Computed values

With HSE06, we obtain for Zn incorporated on the Ga sublattice next to Be incorporated on the Ga sublattice in wurtzite GaN [P6$_{3}$mc] (charge-state-specific ground-state geometry) (remark: the pair may not be bound; not checked against measurements) a lowest eigenvalue of the elastic dipole tensor in charge state -2, with the Fermi level at the VBM (positive for lattice expansion) of -7.4 eV, a median eigenvalue of P$_{ij}$ for q = -2 and E$_{F}$ = E$_{v}$ (positive = lattice expansion) of -6.6 eV and a maximum principal elastic dipole, charge -2, E$_{F}$ − E$_{VBM}$ = 0 (positive for expansion) of -2.4 eV.

With PBE0-D3(BJ)//ωB97X-D3(BJ), we obtain for the gas-phase protolysis Hf(NH2)2Cl2 + NH3 → Hf(NH2)3Cl + HCl (remark: the same calculation in ωB97M-V missed its lab check on transition metals' reaction enthalpies) an enthalpy change of the reaction at 298 K of 95.3 kJ mol⁻¹.

Calculations on the band of the antisymmetric C-H stretch of CH3 bonded to Si (6 modes per cell) at the reacting site after the step SiMe3(NMe2) → SiMe3* + NMe2* on bare Cu(111) (0.9 nm² cell) with r²SCAN+rVV10 (remark: such values missed their lab check in r2SCAN+rVV10; the product may have lower forms) yield a harmonic wave number of the lowest-energy mode in the band of 3059 cm⁻¹ and an upper end of the band's harmonic frequency range of 3089 cm⁻¹.

With transition-state theory on r²SCAN+rVV10 with PBEsol's prefactor, we obtain for a single Al adatom at a B step (with a triangular microfacet), with Co in every second site of its edge, of Al(111) (remark: this method missed its lab check on barriers; the adatom is metastable, as it's lower once it enters or rearranges the surface; the slab's magnetism may be an artefact; the clean slab's structure differs between functionals; the added element's arrangement is assumed; the prefactor is assumed, and may be tenfold off; only a scale, as the barrier is under 3 kT) a terrace hopping rate per path at 400 °C of 3.3e+11 s⁻¹.